DFT results

| crystal | symmetry | case | method | remark | work function [eV] | expt. |
|---|---|---|---|---|---|---|
| WReS4 | - | sheet | DFT-LDA | - | 4.6 | - |
| Lu2Al2GeSi | Imm2 | (100) surface, 4.0 Å film | RPBE+D3 | - | 3.7 | - |
| copper tin oxide CuSnO2 | #99 | sheet, 3 monolayers | DFT-LDA | doubtful | 4.9 | - |
| titanium palladium silicide TiPdSi2 | #31 | (010) surface plane, 5.7 Å thin film | GGA-PBEsol | - | 4.6 | - |
| LaAl4 | I4/mmm | (100) surface, 4.3 Å film | WC | - | 3.8 | - |
| calcium palladium silicide CaPd2Si2 | #139 | (100) surface plane, 8.3 Å thin film | GGA-PBEsol | - | 4.2 | - |
| zirconium titanium silicide ZrTiSi2 | #11 | (010) surface plane, 3.7 Å thin film | PW91 | - | 4.0 | - |
| Sc-Pb compound Sc3Pb | #139 | (100) surface plane, 4.3 Å thin film | GGA-PBEsol | - | 3.3 | - |
| In4AlN5 | C2/m | (110) surface, 12.1 Å film | GGA-PBEsol | - | 4.8 | - |
| VS2 (vanadium disulfide) | #164 | sheet, 3 monolayers | DFT-LDA | - | 5.8 | - |
| SnS2 (tin disulfide) | #205 | (110) surface plane, 9.0 Å thin film | optB88-vdW | - | 5.6 | SnS2 (P-3m1): work function 4.81 eV (single crystal, 300 K, XPS secondary electron cutoff) |
| Ag (silver) | - | (0001) film, around 14 Å in thickness | r2SCAN meta-GGA | - | 4.4 | - |